DFT results

Task: estimate the HSE06 on r2SCAN geometries result for an In atom (neighbours O at 2.06, 2.07, 2.17, 2.21 and 2.49 Å; nearest metal Zn at 3.09 Å; 2.6 Å from the defect) at an O vacancy (charge +1; the missing O was bonded to 2 In, 1 Ga and 1 Zn; nearest metals Ga at 1.5 Å, Zn at 2.0 Å, In at 2.1 Å, In at 2.6 Å and Zn at 3.3 Å) in InGaZnO₄ (amorphous, quench rate = 3 K/ps) (remark: not checked against measurements; a learned potential made the glass; this method's Ga and In couplings were 30 to 70% too small in two measured radicals; the isotropic part lacks core polarization; this form is never the stable one in HSE06).
Answer: isotropic hyperfine interaction with the indium-115 nucleus 77.2 MHz, ¹¹⁵In HFCC (smallest-magnitude principal component) 73.1 MHz, intermediate-magnitude principal value of the ¹¹⁵In hyperfine tensor 74.2 MHz and largest-magnitude principal value of the ¹¹⁵In hyperfine tensor 84.2 MHz